DFT results

unsupported (100) thin film of β-phase (C2/m) Ga₂O₃ with a thickness of 6 cation layers, indexed with a 12.2 × 3.0 × 5.8 Å unit cell, 2×1 lateral cell, unpassivated faces, 2 Zn at Ga sites plus 1 vacant O site per 35 Å² cell, dopants in the outermost cation layer
functional: r2SCAN on r2SCAN+rVV10 geometries
remark: not checked against measurements
solution energy (taking up wurtzite ZnO and giving off β-Ga2O3): 0.433 eV per Zn
change on doping in the vacuum-level step (face near the dopants minus far face): -0.26 eV